Cr3W3Pt2 [R32] by DFT (PBEsol) → ΔH_f -0.02 eV/atom
Cu4Ag5(10-10) slab [P31m], 8.3 Å thin film by HSE06 hybrid DFT → WF 4.07 eV
La4Ni3PdZn2 [Cm] by MACE-MPA-0 (machine-learned potential) → transverse wave speed c_T in a polycrystalline solid 1.490 km s⁻¹, Debye temperature derived from elastic moduli 180.4 K
Ca2Rh2Fe2AsP3 [C2] by DFT (PBEsol) → density of electronic states g(E) within roughly 0.4 eV on either side of the Fermi level 0.569 states/eV per atom, enthalpy of mixing ΔH_mix from the I-4m2 end members CaRhFeP2 and CaRhFeAs2 4.037 meV per atom
Sn4S2OSe3Te2 [Pm] by r²SCAN+rVV10 → calculated band gap 0.00 eV
LiNaSiH6 [P312] by DD-RSH-CAM → calculated largest energy gap near the Fermi level 4.877 eV, calculated energy gap between occupied and unoccupied states 4.877 eV
ZrTe2 [C2/m], (010) surface, 7.7 Å film by DFT (PBEsol) → density of electronic states g(E) within roughly 0.2 eV on either side of the Fermi level 0.596 states/eV per atom
InScZn2K2Cl12 [C2] by r2SCAN meta-GGA → enthalpy of mixing ΔH_mix from the P312 end members KZnInCl6 and KZnScCl6 -0.029 meV per atom
CuPdSr3 [P2_1/m] by DFT (PBEsol) (remark: without LO-TO splitting) → highest phonon wavenumber at q = 0 (without LO–TO splitting) 157 1/cm
InTlSe, (100)-cut slab, thickness t ≈ 11 Å (ordered-cell indices), Cs substitution at the outermost Tl sites by DFT (PBEsol) → valence band maximum below the vacuum level 2.16 eV
ZrMgSb(100) slab [P4/nmm], 10.8 Å thin film by DFT (PBEsol) → density of electronic states g(E) within roughly 0.2 eV on either side of the Fermi level 0.507 states/eV per atom
Cd3ZnO8 [R-3] by r2SCAN meta-GGA (remark: doubtful: it includes the strain energy of another functional's geometry) → enthalpy of mixing ΔH_mix from the Pa-3 end members ZnO2 and CdO2 18.15 meV per atom
ilmenite-type TiZnO3 [R-3], nickel at the zinc position (Ni_Zn), 1 out of 8 by PBEsol+SOC → cell spin magnetic moment 1.997 μB, highest spin moment of any atom 1.508 μB, highest atom-resolved orbital moment m_L in absolute value 0.146 μB
Zn4Au5Hf [P4/mmm] by r2SCAN meta-GGA → density of electronic states g(E) within roughly 0.4 eV on either side of the Fermi level 0.362 states/eV per atom
GaPd2Sc [P6_3/mmc] by DFT (PBEsol) → density of electronic states g(E) within roughly 0.2 eV on either side of the Fermi level 0.629 states/eV per atom, Voigt–Reuss–Hill shear modulus 38.42 GPa, VRH Young's modulus 105.4 GPa, second-order elastic constant C11 200.8 GPa, second-order elastic constant C12 121.2 GPa, second-order elastic constant C13 99.34 GPa
PtCo2Te4 [Fd-3m], neutral tellurium interstitial (Te_i), 28-atom simulation cell by DFT (PBEsol) → density of electronic states g(E) within roughly 0.4 eV on either side of the Fermi level 0.465 states/eV per atom